Calculated properties

crystal; space group; theory; diffusion Monte Carlo correction to the cohesive energy [eV/atom]
AlYTe3; Ama2; diffusion Monte Carlo on cohesion (with LDA's fixed nodes, against r2SCAN+rVV10); 0.05
Sr4SbAsO; I4mm; diffusion Monte Carlo on cohesion (with LDA's fixed nodes, against r2SCAN+rVV10); -0.32
orthorhombic Ba2SiO4; -; diffusion Monte Carlo on cohesion (with LDA's fixed nodes, against r2SCAN); 0.02
Ca5Al2Si3O14; C2/c; diffusion Monte Carlo on cohesion (with LDA's fixed nodes, against r2SCAN); -0.11
C6H14N4; P2_1/c; diffusion Monte Carlo on cohesion (with LDA's fixed nodes, against r2SCAN+rVV10); 0.00
KSbTeO6; P-31c; diffusion Monte Carlo on cohesion (with LDA's fixed nodes, against r2SCAN); -0.12
K2TeBr4; I4/mmm; diffusion Monte Carlo on cohesion (with LDA's fixed nodes, against r2SCAN+rVV10); -0.05
SrB2C2; I4/mcm; diffusion Monte Carlo on cohesion (with LDA's fixed nodes, against r2SCAN); -0.09
MgCaAsF; P4/nmm; diffusion Monte Carlo on cohesion (with LDA's fixed nodes, against r2SCAN); -0.09
AlNa3As2; Ibam; diffusion Monte Carlo on cohesion (with LDA's fixed nodes, against r2SCAN); -0.01
Be3SrO4; P-62c; diffusion Monte Carlo on cohesion (with LDA's fixed nodes, against r2SCAN); -0.13
Mg2NCl; R-3m; diffusion Monte Carlo on cohesion (with LDA's fixed nodes, against r2SCAN); -0.09
LiAlAs2O7; C2; diffusion Monte Carlo on cohesion (with LDA's fixed nodes, against r2SCAN+rVV10); -0.07
SbPO2F6; P-1; diffusion Monte Carlo on cohesion (with LDA's fixed nodes, against r2SCAN+rVV10); -0.06
beta-AlK3F6; -; diffusion Monte Carlo on cohesion (with LDA's fixed nodes, against r2SCAN); 0.01
SrC4H4O6·H2O; P2_1; diffusion Monte Carlo on cohesion (with LDA's fixed nodes, against r2SCAN+rVV10); -0.08
Al2CS; I-42d; diffusion Monte Carlo on cohesion (with LDA's fixed nodes, against r2SCAN+rVV10); -0.15
Ba3Sc2S6; I4/mmm; diffusion Monte Carlo on cohesion (with LDA's fixed nodes, against r2SCAN); -0.09
CaAl2Si2-type Mg2BaAs2; -; diffusion Monte Carlo on cohesion (with LDA's fixed nodes, against r2SCAN); -0.14
Ba5Sb3H; I4/mcm; diffusion Monte Carlo on cohesion (with LDA's fixed nodes, against r2SCAN); -0.14
BaSc2Se4O12; P-1; diffusion Monte Carlo on cohesion (with LDA's fixed nodes, against r2SCAN+rVV10); -0.28
LiSiB; P6_3mc; diffusion Monte Carlo on cohesion (with LDA's fixed nodes, against r2SCAN); -0.09
SrB2S4; P2_1/c; diffusion Monte Carlo on cohesion (with LDA's fixed nodes, against r2SCAN); -0.06
Cs2B6H6; Fm-3m; diffusion Monte Carlo on cohesion (with LDA's fixed nodes, against r2SCAN); -0.04